{"formula": "Sn6Ca7", "sg": "Pnma", "xc": "r2SCAN meta-GGA", "per-atom electron population of the occupied Sn(5s) states": 1.6, "normalized first moment of the occupied Sn 5s projected density of states about E_F [eV]": -6.90, "per-atom electron population of the occupied Sn(5p) states": 3.7, "normalized first moment of the occupied Sn 5p projected density of states about E_F [eV]": -1.55}
{"formula": "Sc2YK3S6", "sg": "C2/m", "xc": "r2SCAN meta-GGA", "distance between the nearest scandium and sulfur atoms [Å]": 2.63, "distance between the nearest yttrium and sulfur atoms [Å]": 2.74, "distance between the nearest potassium and sulfur atoms [Å]": 3.10}
{"formula": "SnCs2OS2", "sg": "C2/m", "xc": "r2SCAN+rVV10", "ΔH_f [eV atom⁻¹]": -1.38}
{"formula": "TlK2Rb3Cl6", "sg": "C2/m", "xc": "r2SCAN + spin-orbit coupling", "hole-band spin splitting [meV]": 0.00, "valence-band spin-splitting strength α_v [eV Å]": 0.00, "conduction-electron spin splitting [meV]": 0.00, "CB spin-splitting coefficient α [eV Å]": 0.00}